Calculated properties

Li2CaO2 (space group P-3m1), (10-11) surface
functional: HSE06, as a correction to r²SCAN
remark: about 0.3 eV less on a face of like energy
HSE06 electron affinity: -1.45 eV
HSE06 ionization potential of the most stable surface: 4.94 eV

CsCuTe₃(010) (space group C2/c)
functional: HSE06, as a correction to r²SCAN
HSE06 electron affinity: 3.26 eV
HSE06 ionization potential of the most stable surface: 4.13 eV

low-temperature orthorhombic La₂NiO₄(001)
functional: HSE06, as a correction to r²SCAN+U
remark: about 2.0 eV less on a face of like energy
HSE06 electron affinity: 2.16 eV
ionization potential from the HSE06 hybrid functional: 5.58 eV

Y₃Ge₆N₁₁(100) (space group P4bm)
functional: HSE06, as a correction to r²SCAN
remark: a learned potential puts a cut that couldn't be used 0.36 J/m² lower; the crystal distorts in a learned potential
HSE06 electron affinity: 1.70 eV
HSE06 ionization potential of the most stable surface: 5.77 eV

K2NiF4-type Ba₂SnO₄(001)
functional: HSE06, as a correction to r²SCAN
HSE06 electron affinity: 0.37 eV
ionization potential from the HSE06 hybrid functional: 4.72 eV

MgGeO₃ ilmenite(0001)
functional: HSE06, as a correction to r²SCAN
HSE06 electron affinity: 0.65 eV
HSE06 ionization potential of the most stable surface: 6.66 eV

BaTa2O6 (space group P-31m), (0001) surface
functional: HSE06, as a correction to r²SCAN
remark: about 2.6 eV more on a face of like energy
HSE06 electron affinity: -0.58 eV
ionization potential from the HSE06 hybrid functional: 5.41 eV

CaAl₂O₄(010) (space group P2₁/m)
functional: HSE06, as a correction to r²SCAN
HSE06 electron affinity: -0.56 eV
ionization potential from the HSE06 hybrid functional: 6.32 eV

CaLaCrMoO₆(010) (space group Pc)
functional: HSE06, as a correction to r²SCAN
HSE06 electron affinity: 3.20 eV
ionization potential from the HSE06 hybrid functional: 4.69 eV

Pb2TmSbO6 (space group R-3), (01-12) surface
functional: HSE06, as a correction to r²SCAN
remark: 4f levels left out
HSE06 electron affinity: 1.76 eV
HSE06 ionization potential of the most stable surface: 5.79 eV

orthorhombic La₂Ti₂O₇(010) (space group Cmc2₁)
functional: HSE06, as a correction to r²SCAN
HSE06 electron affinity: 2.95 eV
ionization potential from the HSE06 hybrid functional: 7.50 eV

β-NaAlO₂(100)
functional: HSE06, as a correction to r²SCAN
remark: about 0.5 eV less on a face of like energy
HSE06 electron affinity: 1.47 eV
HSE06 ionization potential of the most stable surface: 7.15 eV

SmInO₃(121) (space group Pnma)
functional: HSE06, as a correction to r²SCAN
remark: 4f levels left out
HSE06 electron affinity: 3.06 eV
HSE06 ionization potential of the most stable surface: 7.33 eV

monoclinic HfO₂(11-1) (space group P2₁/c)
functional: HSE06, as a correction to r²SCAN
HSE06 electron affinity: 2.21 eV
ionization potential from the HSE06 hybrid functional: 7.92 eV
experiment: HfO2 (phase not stated): electron affinity = 2.7 eV

Sn₂Ta₂O₇(010) (space group Cmc2₁)
functional: HSE06, as a correction to r²SCAN
HSE06 electron affinity: 3.91 eV
HSE06 ionization potential of the most stable surface: 6.74 eV

thenardite-type Cd₂SiO₄(111)
functional: HSE06, as a correction to r²SCAN
HSE06 electron affinity: 3.06 eV
ionization potential from the HSE06 hybrid functional: 6.27 eV

La₂Si₃O₉(10-10) (space group P6₃/m)
functional: HSE06, as a correction to r²SCAN
HSE06 electron affinity: 1.37 eV
ionization potential from the HSE06 hybrid functional: 7.64 eV

Sr2YSbO6 (space group P21/c), (001) surface
functional: HSE06, as a correction to r²SCAN
remark: from the mean of two faces 1.2 eV apart; about 1.5 eV more on a face of like energy
HSE06 electron affinity: 0.09 eV
HSE06 ionization potential of the most stable surface: 5.94 eV

Ba₇SrTi₈O₂₄(100) (space group I4mm)
functional: HSE06, as a correction to r²SCAN
remark: about 1.0 eV more on a face of like energy
HSE06 electron affinity: 2.77 eV
HSE06 ionization potential of the most stable surface: 6.14 eV

Gd2Mo3O12 (space group P-421m), (201) surface
functional: HSE06, as a correction to r²SCAN
HSE06 electron affinity: 3.72 eV
ionization potential from the HSE06 hybrid functional: 8.81 eV

Cu2MgGeTe4 (space group I-42m), (001) surface
functional: HSE06, as a correction to r²SCAN
HSE06 electron affinity: 4.13 eV
HSE06 ionization potential of the most stable surface: 5.11 eV

Cd₄Ta₂O₉(0001) (space group P-3c1)
functional: HSE06, as a correction to r²SCAN
HSE06 electron affinity: 2.52 eV
HSE06 ionization potential of the most stable surface: 6.39 eV